Simulation summary

According to HSE06 hybrid DFT, the hydrogen–vacancy complex (Hᵢ–V_B) in h-boron nitride (at the measured lattice, charge 0, spin 1, about C2v symmetry, nucleus: B with 3 N at 1.40 to 1.45 Å, 1.4 Å from the atom with the most spin, mean of 2 alike, the lower in isotropic coupling's size of 2 such) has a boron-11 quadrupole coupling constant (QCC) of 3.48 MHz, a quadrupolar asymmetry parameter η_Q of 0.23, an integrated spin magnetization in the atom's Voronoi volume of 0.004 electrons, a s-projected spin magnetization within the atom's PAW sphere of -0.002 electrons and an atomic p spin population ρ_p (PAW sphere) of -0.003 electrons.